Calculated properties

alpha-quartz SiO2 (space group P3221), F on O's site next to F on O's site, charge +1, spin 1/2, about C1 symmetry, nucleus: Si with 2 O at 1.58 Å and 2 F at 1.59 to 1.86 Å, 2.84 Å from the atom with the most spin by PBEsol on HSE06 geometries (remark: this charge is never the stable one; the isotropic part lacks core polarization) => isotropic ²⁹Si hyperfine coupling a -164 MHz, axial ²⁹Si hyperfine coupling b (A∥ = a + 2b) -13.4 MHz
diamond cubic Si (space group Fd-3m), Au on Si's site next to N on Si's site, charge 0, spin 1, about C3v symmetry, nucleus: Si with 4 Si at 2.35 to 2.36 Å, 5.92 Å from the atom with the most spin, mean of 6 alike by HSE06 hybrid DFT (remark: the ground state is unsure; the isotropic part lacks core polarization) => isotropic ²⁹Si hyperfine coupling a -11.5 MHz, axial ²⁹Si hyperfine coupling b (A∥ = a + 2b) -2.20 MHz
β-Si3N4 (space group P63/m), Ge on Si's site next to O on N's site, charge 0, spin 1/2, on the N site with 3 Si at a mean 1.73 Å, about Cs symmetry, nucleus: Si with 4 N at 1.71 to 1.76 Å, 2.78 Å from the atom with the most spin, mean of 2 alike by PBEsol on HSE06 geometries (remark: this charge is never the stable one; the isotropic part lacks core polarization) => isotropic ²⁹Si hyperfine coupling a -1.69 MHz, axial ²⁹Si hyperfine coupling b (A∥ = a + 2b) -1.12 MHz
3C-silicon carbide (space group F-43m), H_i, 3C polytype, charge 0, spin 1/2, about Cs symmetry, nucleus: Si with 1 H at 1.66 Å and 3 C at 1.82 Å, with the most spin by r²SCAN on HSE06 geometries (remark: this charge is never the stable one; the cell is far too small for this state; the isotropic part lacks core polarization) => isotropic ²⁹Si hyperfine coupling a -59.8 MHz, axial ²⁹Si hyperfine coupling b (A∥ = a + 2b) -22.1 MHz